Calculated properties

| Compound | System | Theory | Remark | Result |
|---|---|---|---|---|
| Si(OEt)4 adsorbed on a free sheet of graphene | coverage 0.77 per nm², intact | r²SCAN+rVV10 | - | closest nonbonded contact between adsorbate H and surface C 2.79 Å |
| monolayer H-MoTe2 on a polar monolayer of α-In2Se3 | 2×2 on √3×√3 cells, rotated by 30°, the polar layer strained to fit, the polar layer's dipole towards H-MoTe2, which lies on its fourfold side | optB86b-vdW | not checked against measurements | theoretical band-gap energy 0.8 eV |
| the aqueous cleavage of the Si-O bond of Si(OSiH3)F2-OSiH3 (a cluster model of SiO2) by water (helped by acetic acid) | 3 further explicit waters, etchant at 1 mol/L, associative path | ωB97M-V/SMD//B3LYP-D4 | this method missed its lab check | G(reactant complex) − G(separated reactants) at 25 °C 28.1 kJ/mol; free energy of the Si–O bond-forming transition state TS1 relative to the isolated reactants at 25 °C 40.8 kJ/mol; Gibbs free energy of the first intermediate (adduct) relative to the separated reactants at 25 °C 24.0 kJ/mol; Gibbs free energy of TS2 (2 H transfers) relative to the separated reactants at 25 °C 46.5 kJ/mol; G_rel of intermediate 2 (adduct, 25 °C, reference: reactants at infinite separation) 29.4 kJ/mol; TS3 free energy referenced to the free reactants (H transfer, 25 °C) 42.3 kJ/mol |
| interstitial H in amorphous In-Ga-Zn oxide (In:Ga:Zn = 2:3:1) | charge -1, with H bonded to Ga at 1.53 Å, and 2.55 Å from the nearest O | r2SCAN meta-GGA | a learned potential made the glass; this method's wavenumbers just missed their lab check | frequency of the highest harmonic H mode 2031 cm⁻¹; q_Bader(H) -0.36 e |
| the gas-phase reaction Mo(MeCp)(CO)(NO) + Si(NH2)4 → MoH(NHSi(NH2)3)(MeCp)(CO)(NO) | second reactant: a molecular model of an amino group; surface modeled: silicon nitride | transition-state theory with Eckart tunneling on ωB97M-V//ωB97X-D3(BJ) | not checked against measurements; the pair may be trapped as a complex | base-10 logarithm of the high-pressure-limit probability of reaction per collision at 100 °C -5.7; base-10 logarithm of the high-pressure-limit probability of reaction per collision at 200 °C -5.8; base-10 logarithm of the high-pressure-limit probability of reaction per collision at 300 °C -5.8; base-10 logarithm of the high-pressure-limit probability of reaction per collision at 400 °C -5.8 |
| gaseous SbCl2(NMe2) | - | PBE0-D3(BJ) | - | total dipole moment 3.30 D; HOMO level -6.98 eV; theoretical HOMO-LUMO separation 5.47 eV; ZPVE 221.0 kJ/mol; absolute entropy at 298 K (standard state) 410 J/(mol K); ω of the strongest IR band (harmonic) 981 cm⁻¹ |
| amorphous indium zinc oxide with an atomic In:Zn ratio of 5:1 | Zn atom (neighbours O at 1.93, 1.95 and 1.95 Å; H at 1.71 Å; nearest metal In at 2.92 Å; 1.71 Å from the defect) at an O vacancy holding one H (charge +1; as H on metal; the missing O was bonded to 1 In and 2 Zn; nearest metals In at 1.8 Å, Zn at 2.1 Å, Zn at 2.7 Å, In at 3.6 Å and In at 3.6 Å) | r²SCAN ΔSCF | not checked against measurements; a learned potential made the glass; without the cell's charged background, about 0.2 eV higher per unit of positive charge | Zn 2p chemical shift in binding energy, referenced to the average of all Zn sites in the defect-free film 0.47 eV |
| lone Ir adatom on stepped Cu(111) at the B step (triangular microfacet) | - | transition-state theory on RPBE with r²SCAN+rVV10's prefactor | the same calculation in r2SCAN+rVV10 missed its lab check on barriers; the adatom is metastable, as it's lower once it enters or rearranges the surface | step-down hop rate per path at 25 °C 0.0013 s⁻¹; step-down hop rate per path at 100 °C 1.5 s⁻¹; step-down hop rate per path at 250 °C 4300 s⁻¹; step-down hop rate per path at 400 °C 360000 s⁻¹ |
| amorphous indium gallium zinc oxide with an atomic ratio of In:Ga:Zn = 2:1:3 | In atom (neighbours O at 2.12, 2.13, 2.13, 2.16 and 2.18 Å; nearest metal Zn at 3.13 Å; 4.85 Å from the defect) at an O vacancy (charge +1; the missing O was bonded to 3 In and 1 Zn; nearest metals Zn at 1.9 Å, In at 2.1 Å, In at 2.6 Å, In at 2.6 Å and In at 3.2 Å) | r2SCAN meta-GGA | not checked against measurements; a learned potential made the glass; it may ionize in a larger cell; this method's Ga and In couplings were 30 to 70% too small in two measured radicals; the isotropic part lacks core polarization; this form is never the stable one in HSE06 | isotropic ¹¹⁵In HFCC 79.8 MHz; smallest-magnitude principal value of the ¹¹⁵In hyperfine tensor 77.1 MHz; second-strongest principal hyperfine coupling to the indium-115 nucleus 77.5 MHz; largest-magnitude principal value of the ¹¹⁵In hyperfine tensor 84.7 MHz |
| unfunctionalized TiN(100) | ordered monolayer of the phosphonic acid C10H6F17O3P (R-PO(OH)2 → RPO3* + H2, R = 1H,1H,2H,2H-perfluorodecyl), 3.74 molecules per nm², 2 per cell | r²SCAN+rVV10 on rev-vdW-DF2 geometries | not checked against measurements | average reaction energy per adsorbate (uncoated surface and gas as reference, negative = favourable) -4.22 eV; bare-substrate work function 2.78 eV |
| gaseous SiO2⁻ | doublet, anion of: silicon dioxide | ωB97X-D3(BJ) | - | harmonic wave number ν̃ of vibration 1 of 3 in order of increasing energy 349 cm⁻¹; harmonic wave number ν̃ of vibration 2 of 3 in order of increasing energy 961 cm⁻¹; harmonic wave number ν̃ of vibration 3 of 3 in order of increasing energy 1231 cm⁻¹ |
| elemental silicon | As_{i}, charge 0, spin 1/2, about Cs symmetry, nucleus: As with 3 Si at 2.27 to 2.71 Å, part of the defect and with the most spin | r²SCAN on HSE06 geometries | the isotropic part lacks core polarization; in a test radical the isotropic part was over 25% off the all-electron value | ⁷⁵As isotropic hyperfine coupling constant a_iso 3.73 MHz; ⁷⁵As dipolar hyperfine coupling A_dip (A∥ = A_iso + 2A_dip) 144 MHz |
| a layer of atomic H on the Ru(0001) surface | 15.7 H atoms/nm² | r²SCAN+rVV10 on rescaled rev-vdW-DF2 geometries | the same calculation in rev-vdW-DF2 missed its lab check on pure metals | mean adsorption energy per H atom (H taken from gaseous ½ H2, negative if exothermic) -0.64 eV |
| amorphous gallium zinc oxide with an atomic Ga:Zn ratio of 2:1 | O atom (bonded to 1 Ga and 3 Zn; 3.45 Å from the defect) at an O vacancy holding one H (charge -1; as H on metal; the missing O was bonded to 2 Ga and 2 Zn; nearest metals Ga at 1.1 Å, Ga at 1.7 Å, Zn at 2.5 Å, Ga at 3.2 Å and Zn at 3.4 Å) | r2SCAN meta-GGA | such values missed their lab check; a learned potential made the glass; metals trap two of the electrons, and in HSE06 such forms are almost never as stable as charge +1; includes a lasting rearrangement of the glass; the sign means little, as η is near 1 | ¹⁷O C_Q 3.69 MHz; asymmetry η_Q of the quadrupole coupling tensor 0.94 |
| reconstructed clean β-Ga2O3(010) surface after replacement of 7.3 O atoms per nm² with 2 F each | reaction O(surface) + 2 HF(g) → 2 F(surface) + H2O(g), 1.37 nm² cell | rev-vdW-DF2//r²SCAN+rVV10 | not checked against measurements; a rebuilt layer, which a real surface needn't reach | average reaction energy from zero to this coverage -1.61 eV; coverage-averaged reaction energy, 5.1 nm⁻² → this coverage -1.08 eV |
| amorphous Ta2O5 with 4.7 OH per nm² | bis(acetylacetonato)dicarbonylruthenium adsorbed, 1.27 nm² cell | transition-state theory on ωB97M-V//r²SCAN+rVV10 | not checked against measurements; crowded by its periodic images; one patch of a glass that a learned potential made; the slab has a lower form | Arrhenius activation energy of molecular desorption at 250 °C 1.71 eV; common logarithm of k_des in s⁻¹ for the molecularly adsorbed species leaving intact at 150 °C 0.9; common logarithm of k_des in s⁻¹ for the molecularly adsorbed species leaving intact at 250 °C 4.8; common logarithm of k_des in s⁻¹ for the molecularly adsorbed species leaving intact at 350 °C 7.5; common logarithm of k_des in s⁻¹ for the molecularly adsorbed species leaving intact at 450 °C 9.4 |